DFT results

crystal, space group, functional, result
AlGeBr5, Cc, r²SCAN+rVV10, average Bader volume per Al atom 5.5 Å³; average Bader volume per Ge atom 21.2 Å³; average Bader volume per Br atom 39.8 Å³
tetragonal hafnium palladium indium antimonide Hf₂Pd₂InSb, I4̄2d, r2SCAN, average Bader volume per Hf atom 15.7 Å³; average Bader volume per Pd atom 23.0 Å³; average Bader volume per In atom 22.9 Å³; average Bader volume per Sb atom 26.4 Å³
orthorhombic GeSeTe₃Zr, Cmc2₁, r²SCAN+rVV10, average Bader volume per Zr atom 14.5 Å³; average Bader volume per Ge atom 19.9 Å³; average Bader volume per Te atom 36.0 Å³; average Bader volume per Se atom 30.4 Å³
La2ZnPdO6, P21/c, r2SCAN, average Bader volume per La atom 17.6 Å³; average Bader volume per Zn atom 8.1 Å³; average Bader volume per Pd atom 10.6 Å³; average Bader volume per O atom 11.8 Å³
triclinic C₁₂H₁₇NOZn, P1̄, r²SCAN+rVV10, average Bader volume per N atom 12.5 Å³; average Bader volume per H atom 6.8 Å³; average Bader volume per Zn atom 13.5 Å³; average Bader volume per C atom 9.9 Å³; average Bader volume per O atom 14.7 Å³
monoclinic Ac₂CsIO₈, P2/m, r2SCAN, average Bader volume per Cs atom 33.6 Å³; average Bader volume per Ac atom 21.1 Å³; average Bader volume per I atom 8.4 Å³; average Bader volume per O atom 14.2 Å³
thiospinel CuIr2S4, Fd-3m, r2SCAN, average Bader volume per Cu atom 14.4 Å³; average Bader volume per Ir atom 15.2 Å³; average Bader volume per S atom 18.7 Å³
monoclinic Li₆Mn₅O₁₂Sb, C2, r²SCAN+U, average Bader volume per Li atom 3.2 Å³; average Bader volume per Mn atom 8.8 Å³; average Bader volume per Sb atom 8.9 Å³; average Bader volume per O atom 14.9 Å³
orthorhombic Ca-Rh-Ga compound Ca₃Rh₂Ga₉, Immm, r2SCAN, average Bader volume per Ca atom 13.3 Å³; average Bader volume per Rh atom 20.9 Å³; average Bader volume per Ga atom 19.1 Å³
monoclinic potassium barium copper sulfide K₃BaCu₇S₆, C2/m, r2SCAN, average Bader volume per K atom 20.8 Å³; average Bader volume per Ba atom 26.6 Å³; average Bader volume per Cu atom 14.5 Å³; average Bader volume per S atom 28.8 Å³
orthorhombic LaAl₂CmO₆, Imm2, r2SCAN, average Bader volume per La atom 16.3 Å³; average Bader volume per Al atom 3.1 Å³; average QTAIM atomic volume of Cm 15.9 Å³; average Bader volume per O atom 11.5 Å³
monoclinic Br₃ClF₂Tl₆, C2/m, r²SCAN+rVV10, average Bader volume per Tl atom 30.0 Å³; average Bader volume per Br atom 36.6 Å³; average Bader volume per Cl atom 29.7 Å³; average Bader volume per F atom 15.7 Å³
CaCo2Ga, Pmma, r2SCAN, average Bader volume per Ca atom 13.8 Å³; average Bader volume per Co atom 14.7 Å³; average Bader volume per Ga atom 24.9 Å³
hcp La, -, r2SCAN, average Bader volume per La atom 38.0 Å³
rhombohedral Sc-Pd-In-Al compound Sc₄PdInAl₂, R3̄m, r2SCAN, average Bader volume per Sc atom 12.3 Å³; average Bader volume per Pd atom 28.1 Å³; average Bader volume per In atom 29.5 Å³; average Bader volume per Al atom 26.1 Å³
monoclinic RbScSe₄Si, P2₁/m, r²SCAN+rVV10, average Bader volume per Rb atom 28.6 Å³; average Bader volume per Sc atom 11.5 Å³; average Bader volume per Si atom 7.5 Å³; average Bader volume per Se atom 35.6 Å³